Q: What does PBEsol on r2SCAN+rVV10 geometries give for a self-supporting (011)-cut sheet of orthorhombic HfO2 (polar space group Pmn2_1, No. 31) made up of 5 layers of cations (indexed on a 3.4 × 5.1 × 3.8 Å cell, at +1.5% biaxial strain, bare) (remark: not checked against measurements; it may have no barrier to the lower form; only metastable)?
A: The vacuum level of the positively polarized surface relative to the negatively polarized surface is 0.00 eV.